Computed values

rev-vdW-DF2 on r²SCAN+rVV10 geometries run on organosilicate glass (SiCOH) with CH3/Si = 2/3 (Si27C18O45H54 model), one Ne atom, at one cell's lowest site, centred 2.84 Å from the nearest atom of the undisturbed glass, closest contact Ne to H 2.85 Å (remark: not checked against measurements; the glass is a bond-switching model) finished: E_sol (vs. free gas, < 0 if bound) = -0.11 eV
rev-vdW-DF2 on r²SCAN+rVV10 geometries run on amorphous SiO2 network, one Kr atom, at one cell's lowest site, centred 3.09 Å from the nearest atom of the undisturbed glass, closest contact Kr to O 3.16 Å (remark: not checked against measurements; a learned potential made the glass) finished: E_sol (vs. free gas, < 0 if bound) = -0.18 eV
optB86b-vdW on r²SCAN geometries run on Ti (P63/mmc), Mo on Ti's site (remark: not checked against measurements) finished: solution energy of Mo relative to bulk Mo = 0.51 eV
optB86b-vdW on r²SCAN geometries run on NiAl (Pm-3m), Ti on Al's site, rich limits set by the pure elements or spontaneous vacancies, ignoring other compounds (remark: not checked against measurements) finished: dissolution energy of Ti from bulk Ti (Ni-rich) = -0.95 eV, dissolution energy of Ti from bulk Ti (Al-rich) = 0.11 eV
RPBE on r²SCAN geometries run on single interstitial Re atom in a-TaN, relaxed from the largest voids, mean over sites (remark: not checked against measurements; a learned potential made the glass; the glass settled further at some sites) finished: solution energy referenced to bulk Re = 1.49 eV
r²SCAN+rVV10 run on organosilicate glass (SiCOH) with CH3/Si = 1/3 (Si30C10O55H30 model), one CH4 molecule, at one cell's lowest site, centred 2.55 Å from the nearest atom of the undisturbed glass, closest contact H to H 2.41 Å (remark: not checked against measurements; the glass is a bond-switching model) finished: E_sol (vs. free gas, < 0 if bound) = -0.28 eV, zero-point energy correction to the solution energy = 0.04 eV
r²SCAN on r²SCAN+rVV10 geometries run on fluorine-doped silicate glass (SiOF) with 7 at% F (Si36F8O68 supercell), one Xe atom, at one cell's lowest site, centred 3.17 Å from the nearest atom of the undisturbed glass, closest contact Xe to O 3.35 Å (remark: not checked against measurements; the glass is a bond-switching model) finished: E_sol (vs. free gas, < 0 if bound) = 0.06 eV
PBEsol on r²SCAN geometries run on WSi2 (tungsten disilicide) (I4/mmm, No. 139), Al on the W site, rich limits set by the pure elements or spontaneous vacancies, ignoring other compounds (remark: not checked against measurements; may not be converged with the cell's size) finished: dissolution energy of Al from bulk Al (W-rich) = 3.24 eV, dissolution energy of Al from bulk Al (Si-rich) = 1.91 eV